Calculations on tetragonal PTO (P4mm) (+2.4% uniaxial strain along [110]) with GGA-PBEsol yield a lowest zone-centre optic mode frequency (negative when imaginary) of 61.22 cm⁻¹, a mean clamped-ion dielectric constant of 7.440 and a direction-averaged n(0) of 2.728. As measured, unstrained PbTiO3 (P4mm) has an electronic permittivity of 6.25 and a refractive index of 2.668 (ceramic, at 633 nm).

With LDA, we obtain for SnMoS2Se2 (P-6m2) (+2% biaxial strain in the (0001) plane) a lowest zone-centre optic mode frequency (negative when imaginary) of 33.64 cm⁻¹.

With PET-OMat-S (machine-learned potential), we obtain for the tin silicide Sn3Si5 (P-43m) a lowest zone-centre optic mode frequency (negative when imaginary) of 67.36 cm⁻¹.

With LDA, we obtain for SnPBr (P3m1) a lowest zone-centre optic mode frequency (negative when imaginary) of 45.92 cm⁻¹.

With GGA-PBE, we obtain for the mercury zinc telluride HgZnTe2 (R3m) a lowest zone-centre optic mode frequency (negative when imaginary) of 25.22 cm⁻¹.

Calculations on niobium monohydride (I4/mmm) (+1.5% biaxial strain in the (001) plane) with GGA-PBEsol yield a lowest zone-centre optic mode frequency (negative when imaginary) of -445.1 cm⁻¹.

Calculations on antifluorite Mg2Sn (Fm-3m) (at 0.5 GPa) with GGA-PBE yield a lowest zone-centre optic mode frequency (negative when imaginary) of 186.2 cm⁻¹.

Calculations on HgMg4S3Se2 (R3m) with MACE-MPA-0 (machine-learned potential) yield a lowest zone-centre optic mode frequency (negative when imaginary) of 22.48 cm⁻¹.

Calculations on the barium lead phosphide BaPbP (P-6m2) with GGA-PBE yield a lowest zone-centre optic mode frequency (negative when imaginary) of 58.69 cm⁻¹.

With r²SCAN, we obtain for Al4P3N (P-43m) a lowest zone-centre optic mode frequency (negative when imaginary) of 165.1 cm⁻¹.

With PET-OMAD-S (machine-learned potential), we obtain for the yttrium niobium carbide YNb3C3 (P-6m2) (remark: doubtful: it relaxed to a cell whose proportions differ from the given one's by over 8%) a lowest zone-centre optic mode frequency (negative when imaginary) of -37.40 cm⁻¹.

Calculations on the potassium lead arsenide KPbAs (P42/mmc) with SevenNet-0 (machine-learned potential) yield a lowest zone-centre optic mode frequency (negative when imaginary) of -109.2 cm⁻¹.